Task: estimate the hybrid DFT (HSE06) result for MgCdS2(010) surface [Cm, monoclinic] (8.1 Å thin film).
Answer: theoretical band gap Eg 3.50 eV